{"formula": "Si(111) with one H on each top Si atom", "case": "etch step (*Si)GeH2(OH) + HF(g) → *SiH + GeH2F(OH)(g) (HF breaking the last Ge-Si back bond), 1.15 nm² slab cell", "xc": "r2SCAN+rVV10", "remark": "not checked against measurements", "ΔE_ads before reaction (negative if bound) [eV]": -0.56, "ΔE_rxn (separated reactants → separated products) [eV]": -0.28, "reaction energy from the separated reactants to the adsorbed products, before desorption [eV]": -0.48, "reaction energy of the product desorption step [eV]": 0.19}
{"formula": "OH-functionalized amorphous SiO2 (4.1 groups/nm²)", "case": "reaction O-H* + SiH3Me → O-SiH2Me* + H2 (first ligand exchange), A_cell = 1.45 nm²", "xc": "r2SCAN+rVV10", "remark": "not checked against measurements; one patch of a glass that a learned potential made", "ΔE_ads of the pre-reaction complex (negative when bound) [eV]": -0.49, "ΔE_rxn (separated reactants → separated products) [eV]": -1.09, "energy of reaction ΔEr at the most favourable site studied (reactants and products both separated) [eV]": -1.19, "reaction energy from isolated reactants to adsorbed products (before desorption) [eV]": -1.13, "energy cost of releasing the product molecule from the surface into the gas phase [eV]": 0.04}